Calculated properties

B3LYP predicts that CsCeCdSe3 (Cmcm) (remark: doubtful) has a calculated widest band gap in the vicinity of the Fermi level of 3.364 eV and a calculated gap between the highest occupied and lowest unoccupied levels of 3.364 eV. As measured, it has a band gap of 2.4 eV (orthorhombic).
HSE06 predicts that tetragonal F3 In1 Tl1 (I4/mmm, No. 139) has a calculated lowest direct bandgap of 4.324 eV.
r²SCAN gives a (110) film of Ni4Zn (about 12 Å thick ({210} on the underlying cubic axes), with Pt for the outermost Ni) (remark: doubtful) a work function of 4.92 eV.
HSE06 predicts that rhombohedral Ag4 Al2 Mg1 (R-3m, No. 166) has a calculated bandgap energy of 0.00 eV.